Crystal & Symmetry & Functional & Result & experimental value \\
\hline
Sn & No. 139 & r²SCAN & E_f 0.08 eV per atom & Sn (grey tin, Fd-3m): formation enthalpy = -2.09 kJ/mol (298 K, relative to white tin) \\
AuTlS2 & No. 47 & r²SCAN+rVV10 & E_f -0.21 eV per atom & - \\
WNiCsCl6 & No. 156 & r²SCAN+U+rVV10 & mass per unit volume 3.66 g/cm³; decomposition energy (negative if stable) 49 meV atom⁻¹ & - \\
TlNiCl3 & P63/mmc & HSE06 & calculated smallest direct band-gap energy Eg,dir 4.21 eV & - \\